DFT results

orthorhombic MgSn2Sb2 (Cmc2_1) / DFT-PBEsol / arithmetic mean of the Voigt and Reuss shear moduli: 12.55 GPa / Young's modulus E in the Hill approximation: 33.62 GPa / Poisson's ratio νH in the Hill approximation: 0.340 / aggregate compressional wave velocity VP: 2.908 km/s / transverse wave speed cT in a polycrystalline solid: 1.433 km/s / elastic-constant Debye temperature TD: 158.8 K
orthorhombic Cs2MgSi (Cmcm) / DFT-r2SCAN / arithmetic mean of the Voigt and Reuss shear moduli: 5.50 GPa / Young's modulus E in the Hill approximation: 14.49 GPa / Poisson's ratio νH in the Hill approximation: 0.318 / aggregate compressional wave velocity VP: 2.571 km/s / transverse wave speed cT in a polycrystalline solid: 1.328 km/s / elastic-constant Debye temperature TD: 127.0 K
monoclinic Nb8MnReMo2 (C2/m) / PET-OMat-S (machine-learned potential) / arithmetic mean of the Voigt and Reuss shear moduli: 65.50 GPa / Young's modulus E in the Hill approximation: 177.2 GPa / frequency of the highest optical mode at Γ in the computed cell: 248.4 cm⁻¹ / Nb4ReMo–Nb4MnMo mixing energy (Cmmm endmembers as reference): 2.656 meV per atom / Poisson's ratio νH in the Hill approximation: 0.353 / aggregate compressional wave velocity VP: 5.477 km/s
monoclinic Hf2Nb2C3 (C2/m) / PET-OMat-S (machine-learned potential) / arithmetic mean of the Voigt and Reuss shear moduli: 146.8 GPa / Young's modulus E in the Hill approximation: 357.3 GPa / Poisson's ratio νH in the Hill approximation: 0.217 / aggregate compressional wave velocity VP: 6.330 km/s / transverse wave speed cT in a polycrystalline solid: 3.807 km/s / elastic-constant Debye temperature TD: 525.8 K